Rb5Sc3Mo2S10 [C2/m] | r2SCAN meta-GGA | formation enthalpy -1.6 eV/atom
zinc-blende BeSe [F-43m] | the RPA on formation and cohesion (on PBEsol's orbitals) | ΔE$_{f}$^RPA -1.02 eV/atom | atomisation energy per atom within the random phase approximation (RPA) 3.76 eV/atom; vs lab value: cohesive energy = 725 kJ/mol (heats of formation)
TcPt$_{3}$ [#221] | r2SCAN meta-GGA | K$_{0}$ 255 GPa
FeGe2AsO8 [Cmmm] | r²SCAN+U | volume per atom 10 A^3/atom
Sr$_{2}$Ni$_{3}$Sb$_{2}$O$_{12}$ [#12] | r2SCAN meta-GGA | formation enthalpy -1.7 eV/atom
tetragonal K2MnAsF [P4/nmm] | r2SCAN meta-GGA | volume per atom 24 A^3/atom
Ba$_{2}$PbCl$_{6}$ [#189] | r2SCAN meta-GGA | clamped-ion permittivity ε$_{∞}$ computed with the r2SCAN functional 3.68
NbTe$_{2}$Cl$_{5}$ [#2] | r²SCAN+rVV10 | formation enthalpy -1.1 eV/atom
WFeB [#62] | DFT (PBE) | mass density 13.26 g/cm^3 | energy relative to the most stable decomposition products -20 meV/atom | crystal binding energy relative to isolated atoms 6.90 eV/atom | total density of states (TDOS) at E$_{F}$ 0.65 per eV per atom
K$_{2}$CuIO$_{6}$ [#164] | r2SCAN meta-GGA | max. atomic moment 0.92 Bohr magnetons | μ_0M_s 0.00 T | energy gain of the FM state over the most stable alternative spin configuration -5.3 meV per magnetic atom
Th2IrCl2 [P-3m1] | r²SCAN+rVV10 | volume per atom 28 A^3/atom
Mn$_{2}$CoGe$_{2}$ [#62] | r2SCAN meta-GGA | volume per atom 14 A^3/atom
CsRaI$_{3}$ [#63] | r²SCAN+rVV10 | formation enthalpy -1.9 eV/atom
InGa3Te6 [Cm] | r2SCAN meta-GGA | shear modulus G 9 GPa | E 23 GPa
RbNaO [#129] | rev-vdW-DF2 | magnetic moment per atom 0.0 μB per atom
NaBiS$_{2}$ [#43] | HSE06+D3 | formation enthalpy -0.9 eV/atom
Cs2Al2Sn3O10 [C2/m] | r2SCAN meta-GGA | formation enthalpy -2.2 eV/atom
LaBi$_{2}$NiReO$_{9}$ [#4] | a learned potential, on a structure that the potential relaxed and DFT didn't | volume of the MLFF-optimized structure without DFT optimization 13.37 A^3/atom | E$_{f}$ (MLIP energy and geometry, not DFT-relaxed) -1.857 eV/atom | ML-potential decomposition energy (negative if stable, structure relaxed by the potential and not by DFT) 11 meV/atom
ErPdSb [#216] | r²SCAN+rVV10 (remark: 4f moments left out) | magnetic moment per atom 0.0 μB per atom
TmAu3 [Pmma] | DFT (PBE) (remark: 4f moments left out) | magnetic moment per atom 0.0 μB per atom
CaFe11O16 [P1] | r²SCAN+U | formation enthalpy -1.8 eV/atom
AlSeBr [#29] | DD-RSH-CAM with spin-orbit coupling | calculated DD-RSH-CAM direct–fundamental gap difference E$_{g}$,dir − E$_{g}$ 0.00 eV
Pd$_{4}$HgZn$_{2}$Sn [#123] | r2SCAN meta-GGA | mass density 11.45 g/cm^3 | energy relative to the most stable decomposition products 89 meV/atom | crystal binding energy relative to isolated atoms 3.29 eV/atom | total density of states (TDOS) at E$_{F}$ 0.44 per eV per atom
La$_{2}$Cu$_{2}$Tl [#127] | DFT (PBE) | magnetic moment per atom 0.0 μB per atom
Na$_{2}$Zn$_{3}$O$_{4}$ [#12] | r2SCAN meta-GGA | K$_{0}$ 87 GPa
PaGeO4 [I41/amd] | r2SCAN meta-GGA | shear modulus G 60 GPa | E 161 GPa
KNa$_{2}$CuO$_{2}$ [#107] | r2SCAN meta-GGA | O p-orbital contribution to the top of the valence band 49 % | valence-band-edge weight projected onto copper d orbitals 48 %
Cs4PbO4 [P-1] | r2SCAN meta-GGA | formation enthalpy -1.4 eV/atom
LaNbN2I2 [I4mm] | r²SCAN+rVV10 | formation enthalpy -1.4 eV/atom
K$_{2}$Zn$_{3}$Si$_{2}$Se$_{8}$ [#5] | r²SCAN+rVV10 | magnetic moment per atom 0.0 μB per atom
Gd2Ir3Pt [R-3m] | r2SCAN meta-GGA | max. atomic moment 7.12 Bohr magnetons | μ_0M_s 1.51 T | magnitude of the spin polarisation of the Fermi-level density of states 10 % | energy gain of the FM state over the most stable alternative spin configuration 15 meV per magnetic atom
LiAlTe$_{2}$ [#115] | HSEsol | formation enthalpy -0.8 eV/atom